First-principles data

- MgThTe3 (Cmcm): r2SCAN+rVV10 formation energy from the elements -1.3 eV/atom
- tetragonal Li2CoH4 (No. 139): r2SCAN magnetization M 0.0 μB per atom
- hexagonal cobalt monosilicide (No. 189): phonons alone in PBEsol, at 300 K electron mean free path at 300 K 16.1 nm
- orthorhombic cesium lead chloride (No. 62): r2SCAN crystal density 4.17 g/cc, signed distance to the hull of all other phases (positive above) -5 meV atom⁻¹, atomisation energy per atom 3.26 eV/atom; vs experiment: density = 4.24 g/cm³ (orthorhombic, 298 K)